Computed values

With HSE06-D3(BJ) on r2SCAN+rVV10 geometries, we obtain for one P atom on free-standing monolayer h-BN with a four-atom hole (one N and its three neighbours) whose 6 rim atoms are replaced by O (remark: r2SCAN+rVV10 missed the one such barrier measured; partly strain, at r2SCAN+rVV10's lattice constant) an energy relative to the free atom (at the transition state for passing through) of 1.80 eV and an energy relative to an adatom on the pristine sheet (at the transition state for passing through) of 1.97 eV.
Calculations on one Re atom on free-standing monolayer 1H-MoS2 with Re in place of one Mo with r2SCAN+rVV10 (remark: this method missed its lab check) yield an energy relative to the free atom (at the transition state for passing through) of -1.05 eV, an energy relative to bulk Re (at the transition state for passing through) of 6.91 eV and an energy relative to an adatom on the pristine sheet (at the transition state for passing through) of 0.64 eV.
With RPBE on r2SCAN+rVV10 geometries, we obtain for one Sc atom on a free-standing h-BN sheet, one layer thick, with a 21.8° grain boundary built from 5-7 dislocation cores with N-N bonds (remark: the same calculation in r2SCAN+rVV10 missed its lab check; the highest hop lies on one face, not in the crossing) an energy relative to the free atom (at the transition state for passing through) of 0.78 eV and an energy relative to an adatom on the pristine sheet (at the transition state for passing through) of 0.72 eV.
With r2SCAN+rVV10, we obtain for one N atom on freestanding O-doped porous graphene (one C₆ ring removed, O substituting for the 6 rim atoms) (remark: r2SCAN+rVV10 missed the one such barrier measured; bonds of the sheet break open) an energy relative to the free atom (at the transition state for passing through) of -1.54 eV, an energy relative to ½ N2 (at the transition state for passing through) of 3.23 eV and an energy relative to an adatom on the pristine sheet (at the transition state for passing through) of -1.09 eV.
Calculations on graphene (free-standing) with a six-atom, single-ring hole whose 6 rim atoms each bear one H, plus one Se atom with r2SCAN+rVV10 (remark: not checked against measurements; roughly relaxed, and needn't be a minimum or a saddle) yield an energy relative to the free atom (held at the neck of the widest channel) of 2.30 eV.
With rev-vdW-DF2 on r2SCAN+rVV10 geometries, we obtain for one N atom on an unsupported monolayer of h-BN perforated by a six-atom, one-ring pore with 6 singly H-capped rim atoms (remark: r2SCAN+rVV10 missed the one such barrier measured; changing places with one of the sheet's atoms may be far easier; partly strain, at r2SCAN+rVV10's lattice constant) an energy relative to the free atom (at the transition state for passing through) of 0.43 eV, an energy relative to ½ N2 (at the transition state for passing through) of 5.54 eV and an energy relative to an adatom on the pristine sheet (at the transition state for passing through) of 0.94 eV.
With RPBE on r2SCAN+rVV10 geometries, we obtain for one Nb atom on a free-standing 1H-MoSe₂ sheet with an O impurity on one Se site of the upper surface (remark: the same calculation in r2SCAN+rVV10 missed its lab check; the highest hop lies on one face, not in the crossing) an energy relative to the free atom (at the transition state for passing through) of -1.47 eV and an energy relative to an adatom on the pristine sheet (at the transition state for passing through) of 0.23 eV.
With rev-vdW-DF2 on r2SCAN+rVV10 geometries, we obtain for single Zr atom on freestanding 1T-HfS₂ monolayer with one S vacancy in the top S layer (remark: the same calculation in r2SCAN+rVV10 missed its lab check; may not be converged) an energy relative to the free atom (at the transition state for passing through) of -3.41 eV and an energy relative to an adatom on the pristine sheet (at the transition state for passing through) of 1.98 eV.
Calculations on single Y atom on freestanding 1T-HfSe₂ monolayer with two Se vacancies at nearest sites on opposite faces with r2SCAN+rVV10 (remark: this method missed its lab check; may not be converged; the empty opening is metastable) yield an energy relative to the free atom (at the transition state for passing through) of -3.14 eV, an energy relative to bulk Y (at the transition state for passing through) of 1.20 eV and an energy relative to an adatom on the pristine sheet (at the transition state for passing through) of 1.05 eV.
Calculations on a single Zr adatom on suspended single-layer 1H-MoS₂ in which one vertical S pair is replaced by O with HSE06+rVV10 on r2SCAN+rVV10 geometries (remark: the same calculation in r2SCAN+rVV10 missed its lab check) yield an energy relative to the free atom (at the transition state for passing through) of -2.60 eV and an energy relative to an adatom on the pristine sheet (at the transition state for passing through) of 0.53 eV.
With rev-vdW-DF2 on r2SCAN+rVV10 geometries, we obtain for one Se atom on free-standing monolayer H-phase MoS₂ with a single S → O substitution in the upper S layer (remark: r2SCAN+rVV10 missed the one such barrier measured; bonds of the sheet break open; new bonds form within the sheet; partly strain, at r2SCAN+rVV10's lattice constant) an energy relative to the free atom (at the transition state for passing through) of 5.21 eV and an energy relative to an adatom on the pristine sheet (at the transition state for passing through) of 6.86 eV.
Calculations on single Cd atom on freestanding GaS monolayer with one S vacancy in the top S layer with r2SCAN+rVV10 (remark: this method missed its lab check) yield an energy relative to the free atom (at the transition state for passing through) of 1.71 eV, an energy relative to bulk Cd (at the transition state for passing through) of 3.04 eV and an energy relative to an adatom on the pristine sheet (at the transition state for passing through) of 1.86 eV.
With RPBE-D3(0) on r2SCAN+rVV10 geometries, we obtain for one Cl atom on free-standing monolayer h-BN with a vacancy cluster of one B and its three nearest neighbours (remark: r2SCAN+rVV10 missed the one such barrier measured; bonds of the sheet break open; partly strain, at r2SCAN+rVV10's lattice constant) an energy relative to the free atom (at the transition state for passing through) of -0.85 eV, an energy relative to ½ Cl2 (at the transition state for passing through) of 0.45 eV and an energy relative to an adatom on the pristine sheet (at the transition state for passing through) of -0.24 eV.
Calculations on single Ca atom on free-standing ML 1H-WSe₂ with a pair of nearest-neighbour vacant Se columns with r2SCAN+rVV10 (remark: this method missed its lab check; an electronic state is unsure; the highest hop lies on one face, not in the crossing) yield an energy relative to the free atom (at the transition state for passing through) of -2.05 eV, an energy relative to bulk Ca (at the transition state for passing through) of 0.18 eV and an energy relative to an adatom on the pristine sheet (at the transition state for passing through) of -1.08 eV.